1. Cu3Ga3SiSe8 (P-4): r²SCAN r2SCAN Boltzmann-transport lattice thermal conductivity κl along the best-conducting direction at 300 K 6.45 W/m·K, Λ50 at 300 K (phonon BTE, r2SCAN) 192.7 nm, average LTC at 300 K excluding isotope scattering, from r2SCAN Boltzmann transport calculations 6.02 W/m·K, four-phonon (4ph) share of scattering among the phonons responsible for heat transport at 300 K from the Peierls–Boltzmann equation in r2SCAN 10 %
2. ThNF (P4/nmm), temperature: 300: r²SCAN r2SCAN Boltzmann-transport lattice thermal conductivity κl along the best-conducting direction at 300 K 9.45 W/m·K, r2SCAN phonon thermal conductivity κph in the direction of poorest heat conduction at 300 K 3.59 W/m·K, r2SCAN anisotropy ratio (max/min) of the lattice thermal conductivity κL at 300 K 2.6, average LTC at 300 K excluding isotope scattering, from r2SCAN Boltzmann transport calculations 7.51 W/m·K, mean phonon Γ/ω (r2SCAN, 300 K) 2.4 %, off-diagonal fraction κOD/κL at 300 K (BTE, r2SCAN) 4 %
3. monoclinic Ba3O6Te (No. 14), temperature: 300: r²SCAN r2SCAN Boltzmann-transport lattice thermal conductivity κl along the best-conducting direction at 300 K 0.72 W/m·K, average LTC at 300 K excluding isotope scattering, from r2SCAN Boltzmann transport calculations 0.66 W/m·K, four-phonon (4ph) share of scattering among the phonons responsible for heat transport at 300 K from the Peierls–Boltzmann equation in r2SCAN 21 %, Λ50 at 300 K (phonon BTE, r2SCAN) 1.0 nm
4. H-BLaO3 (No. 11), temperature: 300: r²SCAN r2SCAN Boltzmann-transport lattice thermal conductivity κl along the best-conducting direction at 300 K 3.15 W/m·K, smallest eigenvalue of the κL tensor at 300 K (r2SCAN-BTE) 1.75 W/m·K, lattice thermal conductivity anisotropy ratio κ_max/κ_min at 300 K (BTE, r2SCAN) 1.80, average LTC at 300 K excluding isotope scattering, from r2SCAN Boltzmann transport calculations 2.50 W/m·K, mean relative phonon linewidth at 300 K (BTE, r2SCAN) 5.9 %, off-diagonal fraction κOD/κL at 300 K (BTE, r2SCAN) 15 %
5. rhombohedral InNaS2 (No. 166): r²SCAN r2SCAN Boltzmann-transport lattice thermal conductivity κl along the best-conducting direction at 300 K 3.36 W/m·K, Λ50 at 300 K (phonon BTE, r2SCAN) 11.9 nm, average LTC at 300 K excluding isotope scattering, from r2SCAN Boltzmann transport calculations 2.87 W/m·K, four-phonon (4ph) share of scattering among the phonons responsible for heat transport at 300 K from the Peierls–Boltzmann equation in r2SCAN 10 %
6. rhombohedral NaO2Ta (No. 160), temperature: 300: r²SCAN r2SCAN Boltzmann-transport lattice thermal conductivity κl along the best-conducting direction at 300 K 55.75 W/m·K, smallest eigenvalue of the κL tensor at 300 K (r2SCAN-BTE) 8.44 W/m·K, lattice thermal conductivity anisotropy ratio κ_max/κ_min at 300 K (BTE, r2SCAN) 6.61, average LTC at 300 K excluding isotope scattering, from r2SCAN Boltzmann transport calculations 40.00 W/m·K, mean relative phonon linewidth at 300 K (BTE, r2SCAN) 0.9 %, off-diagonal fraction κOD/κL at 300 K (BTE, r2SCAN) 0.0 %
7. monoclinic CsO2Sb (No. 15), temperature: 300: r²SCAN r2SCAN Boltzmann-transport lattice thermal conductivity κl along the best-conducting direction at 300 K 2.50 W/m·K, smallest eigenvalue of the κL tensor at 300 K (r2SCAN-BTE) 0.58 W/m·K, lattice thermal conductivity anisotropy ratio κ_max/κ_min at 300 K (BTE, r2SCAN) 4.34, average LTC at 300 K excluding isotope scattering, from r2SCAN Boltzmann transport calculations 1.38 W/m·K, mean relative phonon linewidth at 300 K (BTE, r2SCAN) 4.0 %, off-diagonal fraction κOD/κL at 300 K (BTE, r2SCAN) 10 %
8. tetragonal BePd2S3 (No. 119), temperature: 300: r²SCAN r2SCAN Boltzmann-transport lattice thermal conductivity κl along the best-conducting direction at 300 K 49.63 W/m·K, smallest eigenvalue of the κL tensor at 300 K (r2SCAN-BTE) 19.97 W/m·K, lattice thermal conductivity anisotropy ratio κ_max/κ_min at 300 K (BTE, r2SCAN) 2.48, average LTC at 300 K excluding isotope scattering, from r2SCAN Boltzmann transport calculations 43.20 W/m·K, mean relative phonon linewidth at 300 K (BTE, r2SCAN) 0.4 %, off-diagonal fraction κOD/κL at 300 K (BTE, r2SCAN) 0.0 %
9. trigonal ordered Cd0.2Zn0.8S (No. 156): r²SCAN r2SCAN Boltzmann-transport lattice thermal conductivity κl along the best-conducting direction at 300 K 12.39 W/m·K, Λ50 at 300 K (phonon BTE, r2SCAN) 127.9 nm, average LTC at 300 K excluding isotope scattering, from r2SCAN Boltzmann transport calculations 11.52 W/m·K, four-phonon (4ph) share of scattering among the phonons responsible for heat transport at 300 K from the Peierls–Boltzmann equation in r2SCAN 19 %
10. tetragonal FSSm (No. 129), temperature: 300: r²SCAN r2SCAN Boltzmann-transport lattice thermal conductivity κl along the best-conducting direction at 300 K 5.81 W/m·K, average LTC at 300 K excluding isotope scattering, from r2SCAN Boltzmann transport calculations 5.55 W/m·K, four-phonon (4ph) share of scattering among the phonons responsible for heat transport at 300 K from the Peierls–Boltzmann equation in r2SCAN 5 %, Λ50 at 300 K (phonon BTE, r2SCAN) 26.4 nm
11. phenakite-type BeF4Li2: r²SCAN r2SCAN Boltzmann-transport lattice thermal conductivity κl along the best-conducting direction at 300 K 4.28 W/m·K, Λ50 at 300 K (phonon BTE, r2SCAN) 27.8 nm, average LTC at 300 K excluding isotope scattering, from r2SCAN Boltzmann transport calculations 3.61 W/m·K, four-phonon (4ph) share of scattering among the phonons responsible for heat transport at 300 K from the Peierls–Boltzmann equation in r2SCAN 19 %
12. CsBe2(BO3)F2 (R32), temperature: 300: r²SCAN r2SCAN Boltzmann-transport lattice thermal conductivity κl along the best-conducting direction at 300 K 4.24 W/m·K, average LTC at 300 K excluding isotope scattering, from r2SCAN Boltzmann transport calculations 3.31 W/m·K, four-phonon (4ph) share of scattering among the phonons responsible for heat transport at 300 K from the Peierls–Boltzmann equation in r2SCAN 21 %, Λ50 at 300 K (phonon BTE, r2SCAN) 5.2 nm
13. orthorhombic CsLaO6Zr2 (No. 26), temperature: 300: r²SCAN r2SCAN Boltzmann-transport lattice thermal conductivity κl along the best-conducting direction at 300 K 2.60 W/m·K, average LTC at 300 K excluding isotope scattering, from r2SCAN Boltzmann transport calculations 2.18 W/m·K, four-phonon (4ph) share of scattering among the phonons responsible for heat transport at 300 K from the Peierls–Boltzmann equation in r2SCAN 13 %, Λ50 at 300 K (phonon BTE, r2SCAN) 6.4 nm
14. hexagonal BrN3Sr2U (No. 194), temperature: 300: r²SCAN r2SCAN Boltzmann-transport lattice thermal conductivity κl along the best-conducting direction at 300 K 6.48 W/m·K, average LTC at 300 K excluding isotope scattering, from r2SCAN Boltzmann transport calculations 4.94 W/m·K, four-phonon (4ph) share of scattering among the phonons responsible for heat transport at 300 K from the Peierls–Boltzmann equation in r2SCAN 9 %, Λ50 at 300 K (phonon BTE, r2SCAN) 31.8 nm
15. monoclinic BiO3Sb (No. 14), temperature: 300: r²SCAN r2SCAN Boltzmann-transport lattice thermal conductivity κl along the best-conducting direction at 300 K 1.72 W/m·K, smallest eigenvalue of the κL tensor at 300 K (r2SCAN-BTE) 0.95 W/m·K, lattice thermal conductivity anisotropy ratio κ_max/κ_min at 300 K (BTE, r2SCAN) 1.80, average LTC at 300 K excluding isotope scattering, from r2SCAN Boltzmann transport calculations 1.43 W/m·K, mean phonon Γ/ω (r2SCAN, 300 K) 4.0 %, proportion of the phonon thermal conductivity due to interband tunnelling at 300 K in r2SCAN 23 %
16. rhombohedral BO3Rh (No. 167), temperature: 300: r²SCAN r2SCAN Boltzmann-transport lattice thermal conductivity κl along the best-conducting direction at 300 K 65.59 W/m·K, average LTC at 300 K excluding isotope scattering, from r2SCAN Boltzmann transport calculations 63.44 W/m·K, four-phonon (4ph) share of scattering among the phonons responsible for heat transport at 300 K from the Peierls–Boltzmann equation in r2SCAN 3 %, Λ50 at 300 K (phonon BTE, r2SCAN) 154.3 nm
17. tetragonal O4TiZn2, temperature: 300: r²SCAN r2SCAN Boltzmann-transport lattice thermal conductivity κl along the best-conducting direction at 300 K 5.18 W/m·K, average LTC at 300 K excluding isotope scattering, from r2SCAN Boltzmann transport calculations 5.02 W/m·K, four-phonon (4ph) share of scattering among the phonons responsible for heat transport at 300 K from the Peierls–Boltzmann equation in r2SCAN 9 %, Λ50 at 300 K (phonon BTE, r2SCAN) 86.9 nm
18. ZnTiN2 (Pna21): r²SCAN r2SCAN Boltzmann-transport lattice thermal conductivity κl along the best-conducting direction at 300 K 25.03 W/m·K, Λ50 at 300 K (phonon BTE, r2SCAN) 183.4 nm, average LTC at 300 K excluding isotope scattering, from r2SCAN Boltzmann transport calculations 25.58 W/m·K, four-phonon (4ph) share of scattering among the phonons responsible for heat transport at 300 K from the Peierls–Boltzmann equation in r2SCAN 4 %
19. cubic Ba2HoO6Sb (No. 225), temperature: 300: r²SCAN r2SCAN Boltzmann-transport lattice thermal conductivity κl along the best-conducting direction at 300 K 4.48 W/m·K, average LTC at 300 K excluding isotope scattering, from r2SCAN Boltzmann transport calculations 4.49 W/m·K, four-phonon (4ph) share of scattering among the phonons responsible for heat transport at 300 K from the Peierls–Boltzmann equation in r2SCAN 24 %, Λ50 at 300 K (phonon BTE, r2SCAN) 7.5 nm
20. Ca2OF2 (P-3m1), temperature: 300: r²SCAN r2SCAN Boltzmann-transport lattice thermal conductivity κl along the best-conducting direction at 300 K 5.88 W/m·K, average LTC at 300 K excluding isotope scattering, from r2SCAN Boltzmann transport calculations 5.85 W/m·K, four-phonon (4ph) share of scattering among the phonons responsible for heat transport at 300 K from the Peierls–Boltzmann equation in r2SCAN 10 %, Λ50 at 300 K (phonon BTE, r2SCAN) 10.8 nm
21. SmThN2Br (P2/m): r²SCAN r2SCAN Boltzmann-transport lattice thermal conductivity κl along the best-conducting direction at 300 K 9.07 W/m·K, Λ50 at 300 K (phonon BTE, r2SCAN) 34.5 nm, average LTC at 300 K excluding isotope scattering, from r2SCAN Boltzmann transport calculations 6.07 W/m·K, four-phonon (4ph) share of scattering among the phonons responsible for heat transport at 300 K from the Peierls–Boltzmann equation in r2SCAN 13 %
22. Rb3AsSe4 (R3c), temperature: 300: r²SCAN r2SCAN Boltzmann-transport lattice thermal conductivity κl along the best-conducting direction at 300 K 0.28 W/m·K, average LTC at 300 K excluding isotope scattering, from r2SCAN Boltzmann transport calculations 0.27 W/m·K, mean phonon Γ/ω (r2SCAN, 300 K) 7.4 %, proportion of the phonon thermal conductivity due to interband tunnelling at 300 K in r2SCAN 52 %, four-phonon (4ph) share of scattering among the phonons responsible for heat transport at 300 K from the Peierls–Boltzmann equation in r2SCAN 22 %, Λ50 at 300 K (phonon BTE, r2SCAN) 1.3 nm
23. CuBS2 (I-42d): r²SCAN r2SCAN Boltzmann-transport lattice thermal conductivity κl along the best-conducting direction at 300 K 12.77 W/m·K, Λ50 at 300 K (phonon BTE, r2SCAN) 227.8 nm, average LTC at 300 K excluding isotope scattering, from r2SCAN Boltzmann transport calculations 11.77 W/m·K, four-phonon (4ph) share of scattering among the phonons responsible for heat transport at 300 K from the Peierls–Boltzmann equation in r2SCAN 8 %
24. triclinic Cs4LuO8Sc3 (No. 1), temperature: 300: r²SCAN r2SCAN Boltzmann-transport lattice thermal conductivity κl along the best-conducting direction at 300 K 1.06 W/m·K, average LTC at 300 K excluding isotope scattering, from r2SCAN Boltzmann transport calculations 0.94 W/m·K, four-phonon (4ph) share of scattering among the phonons responsible for heat transport at 300 K from the Peierls–Boltzmann equation in r2SCAN 26 %, Λ50 at 300 K (phonon BTE, r2SCAN) 1.6 nm
25. double perovskite F6K2LiSc, temperature: 300: r²SCAN r2SCAN Boltzmann-transport lattice thermal conductivity κl along the best-conducting direction at 300 K 1.88 W/m·K, smallest eigenvalue of the κL tensor at 300 K (r2SCAN-BTE) 1.88 W/m·K, lattice thermal conductivity anisotropy ratio κ_max/κ_min at 300 K (BTE, r2SCAN) 1.00, average LTC at 300 K excluding isotope scattering, from r2SCAN Boltzmann transport calculations 1.88 W/m·K, mean relative phonon linewidth at 300 K (BTE, r2SCAN) 7.8 %, Λ50 at 300 K (phonon BTE, r2SCAN) 2.8 nm
26. SrBe2As2 (P-3m1), temperature: 300, grain: 50: r²SCAN+rVV10 r2SCAN Boltzmann-transport lattice thermal conductivity κl along the best-conducting direction at 300 K 25.45 W/m·K, average LTC at 300 K excluding isotope scattering, from r2SCAN Boltzmann transport calculations 22.22 W/m·K, four-phonon (4ph) share of scattering among the phonons responsible for heat transport at 300 K from the Peierls–Boltzmann equation in r2SCAN 16 %, Λ50 at 300 K (phonon BTE, r2SCAN) 51.7 nm, κL/κL,bulk for 50 nm grains at 300 K (r2SCAN+vdW) 48 %
27. orthorhombic AuI2K5O2 (No. 55), temperature: 300: r²SCAN r2SCAN Boltzmann-transport lattice thermal conductivity κl along the best-conducting direction at 300 K 0.97 W/m·K, average LTC at 300 K excluding isotope scattering, from r2SCAN Boltzmann transport calculations 0.91 W/m·K, four-phonon (4ph) share of scattering among the phonons responsible for heat transport at 300 K from the Peierls–Boltzmann equation in r2SCAN 11 %, Λ50 at 300 K (phonon BTE, r2SCAN) 11.9 nm
28. monoclinic Bi2InNaO6 (No. 4), temperature: 300: r²SCAN r2SCAN Boltzmann-transport lattice thermal conductivity κl along the best-conducting direction at 300 K 1.57 W/m·K, average LTC at 300 K excluding isotope scattering, from r2SCAN Boltzmann transport calculations 1.44 W/m·K, four-phonon (4ph) share of scattering among the phonons responsible for heat transport at 300 K from the Peierls–Boltzmann equation in r2SCAN 20 %, Λ50 at 300 K (phonon BTE, r2SCAN) 23.9 nm
29. SrUO4 (R-3m), temperature: 300: r²SCAN r2SCAN Boltzmann-transport lattice thermal conductivity κl along the best-conducting direction at 300 K 8.44 W/m·K, average LTC at 300 K excluding isotope scattering, from r2SCAN Boltzmann transport calculations 8.39 W/m·K, four-phonon (4ph) share of scattering among the phonons responsible for heat transport at 300 K from the Peierls–Boltzmann equation in r2SCAN 4 %, Λ50 at 300 K (phonon BTE, r2SCAN) 20.9 nm
30. trigonal CaCd2P2 (No. 164), temperature: 300: r²SCAN r2SCAN Boltzmann-transport lattice thermal conductivity κl along the best-conducting direction at 300 K 3.79 W/m·K, average LTC at 300 K excluding isotope scattering, from r2SCAN Boltzmann transport calculations 3.55 W/m·K, four-phonon (4ph) share of scattering among the phonons responsible for heat transport at 300 K from the Peierls–Boltzmann equation in r2SCAN 10 %, Λ50 at 300 K (phonon BTE, r2SCAN) 62.4 nm
31. orthorhombic Se4Sn2Sr (No. 40), temperature: 300: r²SCAN+rVV10 r2SCAN Boltzmann-transport lattice thermal conductivity κl along the best-conducting direction at 300 K 0.48 W/m·K, smallest eigenvalue of the κL tensor at 300 K (r2SCAN-BTE) 0.37 W/m·K, lattice thermal conductivity anisotropy ratio κ_max/κ_min at 300 K (BTE, r2SCAN) 1.30, average LTC at 300 K excluding isotope scattering, from r2SCAN Boltzmann transport calculations 0.42 W/m·K, mean phonon Γ/ω (r2SCAN+vdW, 300 K) 6.3 %, off-diagonal share of the phonon thermal conductivity at 300 K (r2SCAN including dispersion interactions) 41 %
32. cubic PtSnTh (No. 216): r²SCAN r2SCAN Boltzmann-transport lattice thermal conductivity κl along the best-conducting direction at 300 K 4.09 W/m·K, Λ50 at 300 K (phonon BTE, r2SCAN) 17.5 nm, average LTC at 300 K excluding isotope scattering, from r2SCAN Boltzmann transport calculations 4.16 W/m·K, four-phonon (4ph) share of scattering among the phonons responsible for heat transport at 300 K from the Peierls–Boltzmann equation in r2SCAN 10 %